Computed values

orthorhombic Mo2 Pd1 Pt7 W2 in Pmm2, #25, +0.75% biaxial strain in the (001) plane by DFT (PBEsol) => density of states within about 0.4 eV of the Fermi energy 0.558 states/eV per atom, total energy per atom referenced to zero strain 3.122 meV per atom, mean biaxial stress (tension positive) 4.500 GPa
hexagonal Al1 As1 Ga2 N2 in P63mc, #186 by HSE06 hybrid DFT => density of states within about 0.4 eV of the Fermi energy 0.126 states/eV per atom
tetragonal Hf1 Ir4 Ti1 Zn2 in I-4m2, #119 by r2SCAN meta-GGA => density of states within about 0.4 eV of the Fermi energy 0.373 states/eV per atom, energy relative to the P4/mmm ordering with 100% unlike pairs 86.90 meV per atom
orthorhombic B3 Co6 Ge1 Hf3 Si2 in Fmm2, #42, -0.75% biaxial strain in the (001) plane by r2SCAN meta-GGA => density of states within about 0.4 eV of the Fermi energy 0.433 states/eV per atom, total energy per atom referenced to zero strain 1.668 meV per atom, mean biaxial stress (tension positive) -3.131 GPa
SnGe4Pb7 in P3m1 by optB86b-vdW => density of states within about 0.4 eV of the Fermi energy 0.557 states/eV per atom
orthorhombic Nb2 S8 Ta1 W1 in Imm2, #44 by r2SCAN+rVV10 => density of states within about 0.4 eV of the Fermi energy 0.542 states/eV per atom
orthorhombic Cd3 Ga1 Zr2 in Fmmm, #69 by TASK => density of states within about 0.4 eV of the Fermi energy 0.474 states/eV per atom
HfTaW6S12Se4 in Imm2 by r2SCAN+D3(BJ) => density of states within about 0.4 eV of the Fermi energy 0.163 states/eV per atom
tetragonal C6 Ti1 W3 Zr2 in P4mm, #99 by vdW-DF => density of states within about 0.4 eV of the Fermi energy 0.390 states/eV per atom
orthorhombic Co1 Si1 V1 in Pnma, #62 by r2SCAN meta-GGA => density of states within about 0.4 eV of the Fermi energy 0.622 states/eV per atom
rhombohedral Ag1 Co3 Pt2 Sb6 in R-3, #148 by r2SCAN meta-GGA => density of states within about 0.4 eV of the Fermi energy 0.552 states/eV per atom
orthorhombic In5 Zn1 in Pmma, #51 by r2SCAN meta-GGA => density of states within about 0.4 eV of the Fermi energy 0.404 states/eV per atom
orthorhombic Al1 Cd5 Ir6 in Immm, #71 by WC => density of states within about 0.4 eV of the Fermi energy 0.862 states/eV per atom
hexagonal Fe2 Ga1 La1 in P63/mmc, #194, spins ferromagnetic by HSE06 hybrid DFT => density of states within about 0.4 eV of the Fermi energy 0.488 states/eV per atom, spin polarization P close to the Fermi level -5.55 %, largest local spin magnetic moment μ_spin 2.693 μB
tetragonal Si1 U3 in I4/mcm, #140 by mBEEF => density of states within about 0.4 eV of the Fermi energy 1.974 states/eV per atom
Ta4SeS11 in Pm, +1% biaxial strain in the (010) plane by rev-vdW-DF2 => density of states within about 0.4 eV of the Fermi energy 0.194 states/eV per atom, total energy per atom referenced to zero strain 1.313 meV per atom, mean biaxial stress (tension positive) 1.126 GPa